SrGa₄Sn₂ in C2/c, no. 15
functional: r2SCAN
n(Sn 5p) per atom summed over filled states: 2.5
mean energy of the filled tin 5p states measured from the Fermi level: -3.21 eV

ErFe₄Ge₂ in P4₂/mnm, no. 136
functional: r2SCAN
n(Er 5d) per atom summed over filled states: 2.4
mean energy of the filled erbium 5d states measured from the Fermi level: -2.53 eV
n(Fe 3d) per atom summed over filled states: 6.7
mean energy of the filled iron 3d states measured from the Fermi level: -2.70 eV
n(Ge 4s) per atom summed over filled states: 1.4
mean energy of the filled germanium 4s states measured from the Fermi level: -9.50 eV